| formula | space group | system | method | distance from the Na atom to its nearest neighbour, S (charge +3) [Å] | displacement of the Na atom from the lattice site (charge +3) [Å] | distance from the Na atom to its nearest neighbour, S (charge +1) [Å] | displacement of the Na atom from the lattice site (charge +1) [Å] | distance from the Na atom to its nearest neighbour, S (charge -1) [Å] | displacement of the Na atom from the lattice site (charge -1) [Å] |
|---|---|---|---|---|---|---|---|---|---|
| Zn4SeS3 | P-43m | sodium-on-zinc substitution, ordered alloy | DD-RSH-CAM | 2.63 | 2.00 | 2.54 | 1.52 | 2.52 | 0.14 |